Computed values

compound; space group; functional; result; measured
NaCl-type potassium bromide; -; DFT (r2SCAN); calculated lowest direct bandgap 5.068 eV; band gap = 7.5 eV (NaCl structure, approximate value)
ordered Hg0.5Zn0.5S; P3m1; GLLB-SC; CBM effective mass 0.12 m_0; -